First-principles data

Compound, Symmetry, Theory, Theoretical Eg (with SOC) [eV]
ZrCo4Sn6, I-42m, r2SCAN meta-GGA, 0.00
Mg14MnSb, No. 187, r2SCAN meta-GGA, 0.00
AsAuPd5, No. 123, r2SCAN meta-GGA, 0.00
CTeY2, No. 166, HSE06 hybrid DFT, 0.00
Y6Sb5Te, C2/m, r²SCAN+rVV10, 0.00
NaHg6Tl, P4/mmm, r2SCAN meta-GGA, 0.00
BaRh2SbSn, No. 129, r2SCAN meta-GGA, 0.00
As3Bi2TeY6, No. 12, r²SCAN+rVV10, 0.00
In2MgP2, No. 194, HSE06 hybrid DFT, 0.00
AgBr6CuTl2, No. 14, r²SCAN+U+rVV10, 0.00
HfCuAu, P4/mmm, r2SCAN meta-GGA, 0.00
Cl9Cs3Pu2Tl, No. 12, r²SCAN+U, 0.00
Ba4CrO12Sn3, No. 229, HSE06 hybrid DFT, 2.31
BaSeTe, No. 38, HSE06 hybrid DFT, 0.00
AgBiMg, No. 160, HSE06 hybrid DFT, 0.00
Mg2PtRh, No. 225, r2SCAN meta-GGA, 0.00
CCuHf2, No. 63, r2SCAN meta-GGA, 0.00
Au3GeY4, No. 25, r2SCAN meta-GGA, 0.00
Sc6SbAs3P2, C2/m, HSE06 hybrid DFT, 0.00
AlPt3, No. 221, r2SCAN meta-GGA, 0.00
Pd3PtSe4, P42/m, r2SCAN meta-GGA, 0.00
Cm2Ge2O7, No. 1, r2SCAN meta-GGA, 2.71
C3Ta4, No. 12, r2SCAN meta-GGA, 0.00
La4GeSb2Se, P2/m, r²SCAN+rVV10, 0.00